r²SCAN molecular dynamics run on Si(100)-(2×1) surface with all dimers doubly occupied by H (one per dimer atom), recoil ejection of SiH from the surface, kick 25° from the outward normal at a random open azimuth to the group SiH as a whole, which has 3 Si-Si bonds to the surface and whose Si lies 1.39 Å below the highest atom, 1.18 nm² cell at 0 K, one trajectory after a recoil of 9.44 eV finished: force pulling the SiH back (at 8.13 fs) = 3.56 eV/Å, force pulling the SiH back (at 15.65 fs) = 4.52 eV/Å, force pulling the SiH back (at 26.82 fs) = 3.21 eV/Å, force pulling the SiH back (at 39.85 fs) = 2.05 eV/Å, force pulling the SiH back (at 60.15 fs) = 0.88 eV/Å, force pulling the SiH back (at 88.4 fs) = 0.15 eV/Å